Simulation summary

orthorhombic HgCdZnSe$_{3}$ (Imm2) by PET-OMAD-S (machine-learned potential) -> heat of formation -0.47 eV/atom